Simulation summary

Calculations on I4/mmm In(101) on F-43m ZnTe(110) with r²SCAN+rVV10 yield a shortest distance across of 2.68 Å and an interface dipole of -0.515 eV.
Calculations on hexagonal boron nitride (0001) grown on xenon(111) with r²SCAN+rVV10 with HSE06 band edges yield a valence offset (film less substrate) of 1.34 eV and a conduction offset (film less substrate) of -0.111 eV.
Calculations on I4/mcm CuAl2(211) on F-43m GaP(100) with r²SCAN+rVV10 yield a shortest distance across of 2.27 Å and an interface dipole of -1.79 eV.
With r²SCAN with HSE06 band edges, we obtain for Lu on BeTe(001) (remark: this method failed a lab check: a barrier's change between two contacts on one III–V crystal; this method failed a lab check: a barrier's change between two nitrides or other such compounds on Si or Ge) an electron barrier of 0.896 eV and a hole barrier of 1.51 eV.
With r²SCAN+rVV10, we obtain for sodium(110) on aluminum nitride (11-20) (remark: this method failed a lab check: work of separation) a work of separation of 0.749 J/m².
Calculations on titanium dioxide (101) [I4₁/amd] contacted by HoTl(110) with r²SCAN+rVV10 with HSE06 band edges (remark: this method failed a lab check: a barrier's change between two metals on one substrate; 4f levels left out) yield an electron barrier of 0.0598 eV and a hole barrier of 3.53 eV.
With r²SCAN+rVV10 with HSE06 band edges, we obtain for lead fluoride (111) grown on rubidium selenide (111) a valence offset (film less substrate) of -2.30 eV and a conduction offset (film less substrate) of 0.500 eV.
With r2SCAN meta-GGA, we obtain for the (021) surface of Lu2Nb4Ga3C3 (Cmcm) a surface energy of 2.0 J/m².